DFT results

[PBEsol on HSE06 geometries] gallium mononitride, Al-Li pair (Al_Ga–Li_Ga), charge -1, spin 1/2, about C1 symmetry, nucleus: Ga with 4 N at 1.93 to 1.96 Å, 1.94 Å from the atom with the most spin, the higher in isotropic coupling's size of 2 such (remark: the isotropic part lacks core polarization): isotropic ⁶⁹Ga hyperfine coupling a = -67.9 MHz, axial ⁶⁹Ga hyperfine coupling b (A∥ = a + 2b) = 1.58 MHz
[PBEsol on HSE06 geometries] monoclinic gallium sesquioxide, Ti-Zn pair (Ti_Ga–Zn_Ga), charge +1, spin 1/2, on the Ga site with 4 O at a mean 1.84 Å and the Ga site with 6 O at a mean 2.00 Å, about C1 symmetry, nucleus: Ga with 4 O at 1.81 to 1.91 Å, 1.91 Å from the atom with the most spin (remark: the isotropic part lacks core polarization): isotropic ⁶⁹Ga hyperfine coupling a = -51.8 MHz, axial ⁶⁹Ga hyperfine coupling b (A∥ = a + 2b) = -1.24 MHz
[DD-PBE0 on HSE06 geometries] gallium monoarsenide, B-O pair (B_Ga–O_As), charge 0, spin 1/2, about C3v symmetry, nucleus: Ga with 4 As at 2.44 to 2.49 Å, 3.9 Å from the atom with the most spin, mean of 6 alike (remark: this charge is never the stable one; the isotropic part lacks core polarization): isotropic ⁶⁹Ga hyperfine coupling a = 48.2 MHz, axial ⁶⁹Ga hyperfine coupling b (A∥ = a + 2b) = 1.38 MHz
[PBEsol on HSE06 geometries] gallium monophosphide, Nb substitutional on Ga (Nb_Ga), charge +1, spin 1/2, about D2d symmetry, nucleus: Ga with 4 P at 2.35 to 2.41 Å, 3.88 Å from the atom with the most spin, mean of 4 alike (remark: the isotropic part lacks core polarization): isotropic ⁶⁹Ga hyperfine coupling a = 3.74 MHz, axial ⁶⁹Ga hyperfine coupling b (A∥ = a + 2b) = -0.68 MHz
[PBEsol on HSE06 geometries] magnesium monoxide, Ga-Ti pair (Ga_Mg–Ti_Mg), charge -1, spin 1, about C2v symmetry, nucleus: Ga with 6 O at 2.18 to 2.43 Å, part of the defect, 2.74 Å from the atom with the most spin (remark: the isotropic part lacks core polarization): isotropic ⁶⁹Ga hyperfine coupling a = -341 MHz, axial ⁶⁹Ga hyperfine coupling b (A∥ = a + 2b) = 1.49 MHz
[PBEsol on HSE06 geometries] indium gallium zinc oxide (No. 10), W substitutional on Ga (W_Ga), Ga and Zn ordered in rows, charge +1, spin 1, about Cs symmetry, nucleus: Ga with 4 O at 1.88 to 1.90 Å, 3.19 Å from the atom with the most spin (remark: the isotropic part lacks core polarization): isotropic ⁶⁹Ga hyperfine coupling a = 197 MHz, axial ⁶⁹Ga hyperfine coupling b (A∥ = a + 2b) = 2.20 MHz